When Co5 Fe1 Mn1 Pt1 in Pmmm, orthorhombic (-3.6% [001] uniaxial strain) is calculated with PBEsol (remark: doubtful), the density of states within about 0.2 eV of the Fermi energy is 1.537 states/eV per atom, the spin polarization ratio near the Fermi energy is 3.45 % and the E_strain is 14.63 meV/atom.

When Si4 Ti2 V1 Zr1 in Pmm2, orthorhombic is calculated with PBE, the density of states within about 0.2 eV of the Fermi energy is 0.581 states/eV per atom.

When Fe1 Ni1 Pt2 in P4/mmm, tetragonal ([100], [001] shear strain component = +1.5%) is calculated with revPBE, the density of states within about 0.2 eV of the Fermi energy is 0.785 states/eV per atom, the Fermi velocity averaged over the Fermi surface is 3.678 10⁵ m/s, the spin polarization ratio near the Fermi energy is -54.70 % and the maximum atom-resolved spin moment is 3.258 μB.

When a nanosheet of S4 Ta1 W1 is calculated with r²SCAN, the density of states within about 0.2 eV of the Fermi energy is 0.348 states/eV per atom.